{"formula": "ordered AlP0.75As0.25", "sg": "P-4m2, #115", "case": "+2.25% equibiaxial strain in (001)", "xc": "GW (G0W0@PBEsol)", "calculated minimum direct band gap [eV]": 1.935}
{"formula": "GaAlN2", "sg": "P3m1", "case": "+1% biaxial strain in the (0001) plane, other dimensions held", "xc": "HSE06 hybrid DFT", "calculated minimum direct band gap [eV]": 3.994}
{"formula": "ordered In0.375Al0.625N", "sg": "P3m1, #156", "xc": "HSE06 hybrid DFT", "calculated minimum direct band gap [eV]": 1.477}
{"formula": "zinc-blende cadmium sulphide", "sg": "F-43m, #216", "case": "under uniaxial strain of +1.5% in the [111] direction, other dimensions fixed", "xc": "r2SCAN meta-GGA", "calculated minimum direct band gap [eV]": 1.285, "experiment": "unstrained CdS (sphalerite, F-43m): band gap 2.4 eV"}
{"formula": "mercury(II) fluoride", "sg": "Fm-3m, #225", "xc": "HSE06+SOC", "calculated minimum direct band gap [eV]": 2.496}
{"formula": "ordered Al0.5In0.5N", "sg": "P2/m, #10", "case": "ordered P2/m structure with 56% unlike-atom pairs", "xc": "PBE0@PBE", "calculated minimum direct band gap [eV]": 3.750, "experiment": "Al0.5In0.5N (alloy, wurtzite, P63mc): optical gap 2.56 eV (film, sputtered on sapphire, degenerate n-type 10^20-10^21 cm-3, Burstein-Moss shifted)"}
{"formula": "wurtzite BeO", "sg": "P63mc", "case": "+2.4% biaxial strain in the (10-10) plane", "xc": "GW (G0W0@LDA)", "calculated minimum direct band gap [eV]": 10.10, "experiment": "unstrained BeO (P63mc): band gap 10.6 eV"}
{"formula": "La4Y2O9 (lanthanum yttrium oxide)", "sg": "C2/m, #12", "case": "under 10 GPa", "xc": "GGA-PBEsol", "calculated minimum direct band gap [eV]": 3.864}
{"formula": "Na2TaNbO6", "sg": "R3", "xc": "r2SCAN meta-GGA", "calculated minimum direct band gap [eV]": 3.140}
{"formula": "MgCd2ZnO4 (magnesium cadmium zinc oxide)", "sg": "Pm, #6", "xc": "HSE06@PBE", "calculated minimum direct band gap [eV]": 1.898}
{"formula": "CaLa2S4", "sg": "I-42d", "case": "+1% biaxial strain in the (001) plane", "xc": "HSE06@PBE", "calculated minimum direct band gap [eV]": 3.314, "experiment": "unstrained CaLa2S4 (Th3P4 type, I-43d): band gap 2.7 eV (powder)"}
{"formula": "NaBiF2Br2", "sg": "P4mm, #99", "case": "+2% equibiaxial strain in (001)", "xc": "WC", "calculated minimum direct band gap [eV]": 1.636}